Ge4Si (Imma), -0.75% biaxial strain in the (010) plane by GFN1-xTB (tight binding) → energy relative to the unstrained cell 1.141 meV/atom, mean in-plane stress, positive in tension -1.021 GPa
trigonal Ta₃Nb₃C₂P₄ (P3̄m1, #164) by MACE-MPA-0 (machine-learned potential) → lowest optical phonon at the zone centre (negative if imaginary) 31.94 cm⁻¹